DFT results

1. Be2PN3 (Cmc21): a fit to the RPA's screening (on r2SCAN's bands) inverse screening length 1.51 Å⁻¹
2. fluorite cadmium(II) fluoride (Fm-3m): a fit to the RPA's screening (on r2SCAN's bands) inverse screening length 1.48 Å⁻¹
3. CaFe2O4-type strontium yttrium oxide: a fit to the RPA's screening (on r2SCAN's bands) inverse screening length 1.42 Å⁻¹
4. Pb2ZrTiO6 (PZT 50/50) (P4mm): a fit to the RPA's screening (on r2SCAN's bands) inverse screening length 1.38 Å⁻¹
5. Rb5AsS4Br2 (Amm2): a fit to the RPA's screening (on r2SCAN's bands) inverse screening length 1.17 Å⁻¹
6. ScGa(BO3)2 (R-3): a fit to the RPA's screening (on r2SCAN's bands) inverse screening length 1.50 Å⁻¹
7. CsBiO2 (C2/c): a fit to the RPA's screening (on r2SCAN's bands) inverse screening length 1.23 Å⁻¹
8. MgCd2Te3 (Cc): a fit to the RPA's screening (on r2SCAN's bands) inverse screening length 1.12 Å⁻¹
9. Zn2GeSe4 (I-42m): a fit to the RPA's screening (on r2SCAN's bands) inverse screening length 1.21 Å⁻¹
10. calcite-type scandium borate: a fit to the RPA's screening (on r2SCAN's bands) inverse screening length 1.48 Å⁻¹
11. antifluorite magnesium silicide: a fit to the RPA's screening (on r2SCAN's bands) inverse screening length 1.13 Å⁻¹
12. Rb2HgSnS4 (C2): a fit to the RPA's screening (on r2SCAN's bands) inverse screening length 1.20 Å⁻¹